Calculated properties

five-coordinate site of CrF3(01-12), reaction Cr* + 3 F* + Hacac(g) → Cr vacancy + CrF2(acac)(g) + HF(g) at a top Cr atom (originally bonded to 5 F), in-plane supercell area: 1.27 nm2
functional: RPBE//r²SCAN+rVV10
remark: r2SCAN+rVV10 missed its lab check on which materials etch; includes a rearrangement of the surface
overall reaction energy, normalized per atom removed: 2.83 eV

crystalline LaCl3 (P63/m), etch reaction LaCl3(s) + NMe3(g) → LaCl3(NMe3)(g)
functional: ωB97M-V//r²SCAN+rVV10
remark: only r2SCAN+rVV10 has a lab check's verdict
overall reaction energy, normalized per atom removed: 2.26 eV

CdF2 (111), reaction Cd* + 2 F* + 2 CO(g) → Cd vacancy + CdF2(CO)2(g) at a top Cd atom (originally bonded to 7 F), in-plane supercell area: 1.50 nm2
functional: ωB97M-V//r²SCAN+rVV10
remark: not checked against measurements
overall reaction energy, normalized per atom removed: 4.34 eV

non-crystalline ZrF4, reaction Zr* + 4 F* + 3 CH3OH(g) → Zr vacancy + ZrF(OCH3)3(g) + 3 HF(g) at a top Zr atom (originally bonded to 6 F), in-plane supercell area: 1.39 nm2
functional: RPBE//r²SCAN+rVV10
remark: r2SCAN+rVV10 missed its lab check on which materials etch; one site of one small amorphous model
overall reaction energy, normalized per atom removed: 2.83 eV

crystalline CuCl (F-43m), etch reaction CuCl(s) + 2 PMe3(g) → CuCl(PMe3)2(g)
functional: rev-vdW-DF2//r²SCAN+rVV10
remark: only r2SCAN+rVV10 has a lab check's verdict
overall reaction energy, normalized per atom removed: -0.91 eV

(100)-oriented δ-ZnCl2 surface, reaction Zn* + 2 Cl* + H2O(g) → Zn vacancy + ZnCl(OH)(g) + HCl(g) at a top Zn atom (originally bonded to 4 Cl), in-plane supercell area: 1.82 nm2
functional: ωB97M-V//r²SCAN+rVV10
remark: r2SCAN+rVV10 missed its lab check on which materials etch
overall reaction energy, normalized per atom removed: 3.51 eV

HfF4(100) surface with one added formula unit of HfF4, reaction Hf* + 4 F* + Ga(NMe2)3(g) → HfF3(NMe2)(g) + GaF(NMe2)2(g) at the added Hf atom (originally bonded to 6 F), in-plane supercell area: 1.52 nm2
functional: ωB97M-V//r²SCAN+rVV10
remark: r2SCAN+rVV10 missed its lab check on which materials etch
overall reaction energy, normalized per atom removed: 2.56 eV

fluorinated (110) surface of rutile SnO2 bearing 9.3 F atoms per nm², reaction Sn* + 4 F* + 4 HBr(g) → Sn vacancy + SnBr4(g) + 4 HF(g) at a top Sn atom (originally bonded to 5 O and 1 F), in-plane supercell area: 1.29 nm2
functional: HSE06-D3(BJ)//r²SCAN+rVV10
remark: r2SCAN+rVV10 missed its lab check on which materials etch; sensitive to the slab's thickness
overall reaction energy, normalized per atom removed: 3.11 eV

fluorinated (-111)-oriented slab of monoclinic ZrO2 with 18.0 × 10¹⁴ fluorine atoms per cm², reaction Zr* + 4 F* + 2 CH3COOH(g) → Zr vacancy + ZrF2(CH3COO)2(g) + 2 HF(g) at a top Zr atom (originally bonded to 6 F; already out on the surface, 6.4 Å from its lattice site), rebuilt surface, 1.33 nm² simulation cell
functional: r²SCAN+rVV10
remark: this method missed its lab check on which materials etch; the surface has many rebuilt forms, and lower ones may exist; the surface is metastable, as it has a lower form
overall reaction energy, normalized per atom removed: 2.70 eV

crystalline SnF4 (I4/mmm), etch reaction SnF4(s) + 4 H2(g) → SnH4(g) + 4 HF(g)
functional: r²SCAN+rVV10
overall reaction energy, normalized per atom removed: 3.69 eV

crystalline PbF2 (Fm-3m), etch reaction PbF2(s) + 2 CH3OH(g) → Pb(OCH3)2(g) + 2 HF(g)
functional: r²SCAN+rVV10
overall reaction energy, normalized per atom removed: 3.57 eV

bulk Y2O3 (Ia-3), etch reaction 1/2 Y2O3(s) + 3 CH3OH(g) → Y(OCH3)3(g) + 1.5 H2O(g)
functional: ωB97M-V//r²SCAN+rVV10
remark: only r2SCAN+rVV10 has a lab check's verdict
overall reaction energy, normalized per atom removed: 2.96 eV

α-AlF3(01-12), six-coordinated site, reaction Al* + 3 F* + pyridine(g) → Al vacancy + AlF3(py)(g) (py = pyridine) at a top Al atom (originally bonded to 6 F), in-plane supercell area: 1.92 nm2
functional: r²SCAN+rVV10
remark: not checked against measurements
overall reaction energy, normalized per atom removed: 3.75 eV

bulk InF3 (R-3c), etch reaction InF3(s) + 2 NMe3(g) → InF3(NMe3)2(g)
functional: r²SCAN+rVV10
overall reaction energy, normalized per atom removed: 0.43 eV

BaF2 (111), reaction Ba* + 2 F* + Ga(NMe2)3(g) → Ba vacancy + BaF(NMe2)(g) + GaF(NMe2)2(g) at a top Ba atom (originally bonded to 7 F), in-plane supercell area: 1.48 nm2
functional: rev-vdW-DF2//r²SCAN+rVV10
remark: r2SCAN+rVV10 missed its lab check on which materials etch
overall reaction energy, normalized per atom removed: 6.45 eV

HfF4(100) with one added HfF4 unit, reaction Hf* + 4 F* + 2 HI(g) → HfF2I2(g) + 2 HF(g) at the added Hf atom (originally bonded to 6 F), 1.52 nm² cell
functional: r²SCAN+rVV10
remark: this method missed its lab check on which materials etch
overall reaction energy, normalized per atom removed: 2.76 eV

surface-fluorinated bixbyite In2O3(111) (F coverage: 3.4 atoms/nm²), reaction In* + 3 F* + 2 N2H4(g) → In vacancy + InF3(N2H4)2(g) at a top In atom (originally bonded to 3 O and 3 F), in-plane supercell area: 1.78 nm2
functional: ωB97M-V//r²SCAN+rVV10
remark: not checked against measurements
overall reaction energy, normalized per atom removed: 3.87 eV

fluorinated anatase TiO2(101) carrying 10.3 F/nm², reaction Ti* + 4 F* + 2 H2(g) → Ti vacancy + TiH2F2(g) + 2 HF(g) at a top Ti atom (originally bonded to 4 O and 2 F), in-plane supercell area: 1.16 nm2
functional: rev-vdW-DF2//r²SCAN+rVV10
remark: r2SCAN+rVV10 missed its lab check on which materials etch
overall reaction energy, normalized per atom removed: 7.10 eV

fluorinated α-phase Al2O3(0001) with 10.2 F per square nanometre, reaction Al* + 3 F* + CF3COOH(g) → Al vacancy + AlF2(CF3COO)(g) + HF(g) at a top Al atom (originally bonded to 3 F and 3 O), rebuilt surface, 1.37 nm² simulation cell
functional: RPBE//r²SCAN+rVV10
remark: r2SCAN+rVV10 missed its lab check on which materials etch; the surface has many rebuilt forms, and lower ones may exist
overall reaction energy, normalized per atom removed: 2.70 eV

crystalline NiF2 (P42/mnm), etch reaction NiF2(s) + H(Me2amd)(g) → NiF(Me2amd)(g) + HF(g) (Me2amd = N,N'-dimethylacetamidinate)
functional: rev-vdW-DF2//r²SCAN+rVV10
remark: only r2SCAN+rVV10 has a lab check's verdict
overall reaction energy, normalized per atom removed: 2.03 eV

crystalline PdCl2 (Pnnm), etch reaction PdCl2(s) + 2 N2H4(g) → PdCl2(N2H4)2(g)
functional: rev-vdW-DF2//r²SCAN+rVV10
remark: only r2SCAN+rVV10 has a lab check's verdict
overall reaction energy, normalized per atom removed: -1.24 eV

bulk CuCl2 (C2/m), etch reaction CuCl2(s) + 2 CH3SH(g) → Cu(SCH3)2(g) + 2 HCl(g)
functional: r²SCAN+rVV10
overall reaction energy, normalized per atom removed: 2.03 eV

ScF3(100) at its sixfold site, reaction Sc* + 3 F* + 3 HBr(g) → Sc vacancy + ScBr3(g) + 3 HF(g) at a top Sc atom (originally bonded to 6 F), 1.62 nm² cell
functional: r²SCAN+rVV10
remark: this method missed its lab check on which materials etch; includes a rearrangement of the surface; the vacancy's form may be peculiar to r2SCAN+rVV10
overall reaction energy, normalized per atom removed: 4.86 eV

CaF2 (111), reaction Ca* + 2 F* + 2 Si(CH3)3(OCH3)(g) → Ca vacancy + Ca(OCH3)2(g) + 2 SiF(CH3)3(g) at a top Ca atom (originally bonded to 7 F), in-plane supercell area: 1.52 nm2
functional: HSE06-D3(BJ)//r²SCAN+rVV10
remark: r2SCAN+rVV10 missed its lab check on which materials etch
overall reaction energy, normalized per atom removed: 6.71 eV

crystalline GaF3 (R-3c), etch reaction GaF3(s) + 2 NMe3(g) → GaF3(NMe3)2(g)
functional: RPBE//r²SCAN+rVV10
remark: only r2SCAN+rVV10 has a lab check's verdict
overall reaction energy, normalized per atom removed: -0.63 eV

crystalline SrF2 (Fm-3m), etch reaction SrF2(s) + TMEDA(g) → SrF2(TMEDA)(g) (TMEDA = tetramethylethylenediamine)
functional: RPBE//r²SCAN+rVV10
remark: only r2SCAN+rVV10 has a lab check's verdict
overall reaction energy, normalized per atom removed: 2.35 eV

bulk MgF2 (P42/mnm), etch reaction MgF2(s) + 2 CH3OH(g) → Mg(OCH3)2(g) + 2 HF(g)
functional: RPBE//r²SCAN+rVV10
remark: only r2SCAN+rVV10 has a lab check's verdict
overall reaction energy, normalized per atom removed: 4.48 eV

MnCl2 (10-14), reaction Mn* + 2 Cl* + H2(g) → Mn vacancy + MnHCl(g) + HCl(g) at a top Mn atom (originally bonded to 5 Cl), in-plane supercell area: 1.58 nm2
functional: ωB97M-V//r²SCAN+rVV10
remark: r2SCAN+rVV10 missed its lab check on which materials etch
overall reaction energy, normalized per atom removed: 4.72 eV

non-crystalline HfOF2, reaction Hf* + 4 F* + 2 Zn(C2H5)2(g) → Hf vacancy + HfF2(C2H5)2(g) + 2 ZnF(C2H5)(g) at a top Hf atom (originally bonded to 6 F), in-plane supercell area: 1.39 nm2
functional: r²SCAN+rVV10
remark: this method missed its lab check on which materials etch; one site of one small amorphous model
overall reaction energy, normalized per atom removed: 5.17 eV

adatom-bearing Ni(111), reaction Ni* + 2 CO(g) → Ni(CO)2(g) at the added Ni atom (originally bonded to 3 Ni), in-plane supercell area: 1.30 nm2
functional: rev-vdW-DF2//r²SCAN+rVV10
remark: not checked against measurements
overall reaction energy, normalized per atom removed: -1.09 eV

fluorinated β-Ga2O3(010) with 11.6×10¹⁴ F/cm², reaction Ga* + 3 F* + 3 CF3COOH(g) → Ga vacancy + Ga(CF3COO)3(g) + 3 HF(g) at a top Ga atom (originally bonded to 3 F and 2 O), in-plane supercell area: 1.37 nm2
functional: RPBE//r²SCAN+rVV10
remark: r2SCAN+rVV10 missed its lab check on which materials etch; the surface is metastable, as it has a lower form
overall reaction energy, normalized per atom removed: 2.26 eV

solid W (Im-3m), etch reaction W(s) + 3 CO(g) → W(CO)3(g)
functional: RPBE//r²SCAN+rVV10
remark: not checked against measurements
overall reaction energy, normalized per atom removed: 1.02 eV